- rutile germanium(IV) oxide [P42/mnm, tetragonal], Ag on the Ge site (AgGe), μ_tot(q = 0) = 1 μB, μ_tot(q = -1) = 2 μB: DD-r²SCAN configuration coordinate displacement ΔQ for the 0/-1 transition 1.12 amu^½ Å, max. atomic displacement, 0/-1 0.09 Å
- diamond cubic elemental silicon [Fd-3m, cubic], C interstitial next to a substitutional Sb atom (C_{i}–Sb_{Si}), μ_tot(q = +1) = 0 μB, μ_tot(q = 0) = 1 μB: DD-r²SCAN configuration coordinate displacement ΔQ for the +1/0 transition 1.96 amu^½ Å, max. atomic displacement, +1/0 0.30 Å
- cubic magnesium monoxide [Fm-3m, cubic], Mn on the Mg site (MnMg), μ_tot(q = +2) = 3 μB, μ_tot(q = +1) = 4 μB: DFT (r2SCAN) configuration coordinate displacement ΔQ for the +2/+1 transition 1.57 amu^½ Å, max. atomic displacement, +2/+1 0.23 Å
- α-aluminum(III) oxide [R-3c, rhombohedral], Te on the O site (TeO), spin state with total moment 1 μB for defect charge +3 and 0 μB for defect charge +2, metastable form of the defect at charge +2: HISS (remark: one charge is never the lowest (negative U)) configuration coordinate displacement ΔQ for the +3/+2 transition 3.25 amu^½ Å, max. atomic displacement, +3/+2 0.24 Å
- 4H-carborundum [P63mc, hexagonal], antisite Si on the C sublattice next to Al on the Si site (SiC–AlSi), on the quasi-cubic site of C and the quasi-cubic site of Si, net spin 0 μB at charge +1 and 1 μB at charge 0: hybrid DFT (HSE06) configuration coordinate displacement ΔQ for the +1/0 transition 1.65 amu^½ Å, max. atomic displacement, +1/0 0.25 Å
- monoclinic gallium sesquioxide, Na on the Ga site (NaGa), Ga site surrounded by 6 O atoms averaging 2.00 Å away, m_tot(q = 0) = 0 μB, m_tot(q = -1) = 1 μB: hybrid DFT (HSE06) configuration coordinate displacement ΔQ for the 0/-1 transition 5.46 amu^½ Å, max. atomic displacement, 0/-1 0.76 Å
- α-germanium, substitutional In atom next to a substitutional In atom (InGe–InGe), μ_tot(q = -1) = 1 μB, μ_tot(q = -2) = 0 μB: DD-r²SCAN (remark: the pair isn't bound at some charges) configuration coordinate displacement ΔQ for the -1/-2 transition 2.19 amu^½ Å, max. atomic displacement, -1/-2 0.07 Å
- beta-Si3N4 [P63/m], C on Si's site next to a vacancy of N, on the N site with 3 Si neighbours at a mean 1.73 Å, net spin 0 μB at charge +1 and 1 μB at charge 0: HISS configuration coordinate displacement ΔQ for the +1/0 transition 1.08 amu^½ Å, max. atomic displacement, +1/0 0.21 Å
- substitutional Zn on an Al site near the amorphous Al2O3/amorphous InGaZnO4 interface, d = 0.4 Å from interface 2 into a-Al2O3, local coordination 4 × O: hybrid DFT (HSE06) (remark: one site in one model; a metastable level; involves a charge at which the stack's own anions bond to each other; not converged with the cell's size; this method missed its lab check; includes rebonding) configuration coordinate displacement ΔQ for the +1/0 transition 3.6 amu^½ Å
- diamond (carbon), substitutional Na atom (NaC), μ_tot(q = -1) = 2 μB, μ_tot(q = -2) = 1 μB: DFT (r2SCAN) (remark: the spin is unsure) configuration coordinate displacement ΔQ for the -1/-2 transition 0.70 amu^½ Å, max. atomic displacement, -1/-2 0.12 Å
- wurtzite zinc monoxide, Sb on the Zn site (SbZn), μ_tot(q = +2) = 1 μB, μ_tot(q = +1) = 0 μB: DD-r²SCAN (remark: one charge is never the lowest (negative U)) configuration coordinate displacement ΔQ for the +2/+1 transition 2.97 amu^½ Å, max. atomic displacement, +2/+1 0.21 Å
- ordered Hf0.5Zr0.5O2 [Pc, monoclinic], S on the O site (SO), O site, CN = 2 Hf + 1 Zr, ⟨d⟩ = 2.11 Å, M = 1 μB (q = +3) and 0 μB (q = +2), metastable geometry for q = +3: HISS (remark: one charge is never the lowest (negative U)) configuration coordinate displacement ΔQ for the +3/+2 transition 3.13 amu^½ Å, max. atomic displacement, +3/+2 0.28 Å
- bixbyite diindium trioxide, Ag on the In site (AgIn), In site surrounded by 6 O atoms averaging 2.19 Å away, m_tot(q = 0) = 0 μB, m_tot(q = -1) = 1 μB: hybrid DFT (HSE06) configuration coordinate displacement ΔQ for the 0/-1 transition 2.03 amu^½ Å, max. atomic displacement, 0/-1 0.20 Å
- wurtzite gallium mononitride [P63mc, hexagonal], H interstitial next to a F interstitial (H_{i}–F_{i}), spin state with total moment 1 μB for defect charge +1 and 0 μB for defect charge 0, metastable form of the defect at charge 0: DD-r²SCAN (remark: the same atoms are lower as another defect) configuration coordinate displacement ΔQ for the +1/0 transition 5.26 amu^½ Å, max. atomic displacement, +1/0 0.57 Å
- interstitial H near the interface of Al2O3 on In0.5Ga0.5As(110), 8.0 Å into the In0.5Ga0.5As from interface 2, the lower (110) face of In0.5Ga0.5As against Al2O3, bonded to 1 As at charge +1, bonded to 1 Ga at charge -1: hybrid DFT (HSE06) (remark: one site in one model; one charge is only metastable; this method missed its lab check; includes rebonding) configuration coordinate displacement ΔQ for the +1/-1 transition 15.1 amu^½ Å
- monoclinic zirconium(IV) oxide [P21/c, monoclinic], As on the O site (AsO), 4-coordinate O site, mean O–Zr bond length 2.21 Å, spin-only moments 0 μB (charge +3) and 1 μB (charge +2), charge +2 in a higher-lying local minimum: DFT (r2SCAN) (remark: it has rearranged away from the named sites; one charge is never the lowest (negative U)) configuration coordinate displacement ΔQ for the +3/+2 transition 1.69 amu^½ Å, max. atomic displacement, +3/+2 0.13 Å
- interstitial H near the interface of GeO2 on Ge(001), 7.7 Å into the Ge from interface 2, bonded to 2 Ge at charge +1, bonded to 1 Ge at charge -1: hybrid DFT (HSE06) (remark: one site in one model; its depth differs with its charge; this method missed its lab check; includes rebonding) configuration coordinate displacement ΔQ for the +1/-1 transition 8.4 amu^½ Å
- rutile tin(IV) oxide, Ca on the Sn site (CaSn), μ_tot(q = 0) = 2 μB, μ_tot(q = -1) = 1 μB: HISS configuration coordinate displacement ΔQ for the 0/-1 transition 3.27 amu^½ Å, max. atomic displacement, 0/-1 0.18 Å
- zincblende gallium monoarsenide [F-43m, cubic], Ag on the Ga site (AgGa), μ_tot(q = -1) = 1 μB, μ_tot(q = -2) = 0 μB: hybrid DFT (HSE06) configuration coordinate displacement ΔQ for the -1/-2 transition 2.10 amu^½ Å, max. atomic displacement, -1/-2 0.07 Å
- orthorhombic hafnium(IV) oxide [Pca21, orthorhombic], C on the O site (CO), 4-coordinate O site, mean O–Hf bond length 2.18 Å, spin-only moments 0 μB (charge +2) and 1 μB (charge +1), charge +1 in a higher-lying local minimum: hybrid DFT (HSE06) (remark: it has rearranged away from the named sites) configuration coordinate displacement ΔQ for the +2/+1 transition 3.46 amu^½ Å, max. atomic displacement, +2/+1 0.16 Å
- alpha-quartz SiO2 [P3221], P on Si's site next to a vacancy of Si, net spin 1 μB at charge -2 and 0 μB at charge -3, in a metastable form at charge -3: HISS (remark: one charge is never the lowest (negative U); an unsure charge correction) configuration coordinate displacement ΔQ for the -2/-3 transition 6.24 amu^½ Å, max. atomic displacement, -2/-3 0.83 Å
- near-interface oxygen vacancy in the Al2O3/As-terminated GaAs(001) stack, depth 1.8 Å into a-Al2O3 above interface 1, the upper GaAs(001) face with As termination, bonded to 3 Al: hybrid DFT (HSE06) (remark: one site in one model; one charge is only metastable; the glass itself may hold the carrier; this method missed its lab check; includes rebonding) configuration coordinate displacement ΔQ for the 0/-2 transition 13.8 amu^½ Å
- zincblende boron nitride, N self-interstitial (N_{i}), μ_tot(q = +1) = 2 μB, μ_tot(q = 0) = 1 μB: DFT (r2SCAN) configuration coordinate displacement ΔQ for the +1/0 transition 0.66 amu^½ Å, max. atomic displacement, +1/0 0.07 Å
- monoclinic indium gallium zinc oxide [P2/m, monoclinic], antisite Zn on the Ga sublattice next to Mg on the Zn site (ZnGa–MgZn), no cation disorder, net spin moment per supercell 1 μB in charge state 0 and 0 μB in charge state -1: DFT (r2SCAN) configuration coordinate displacement ΔQ for the 0/-1 transition 1.11 amu^½ Å, max. atomic displacement, 0/-1 0.10 Å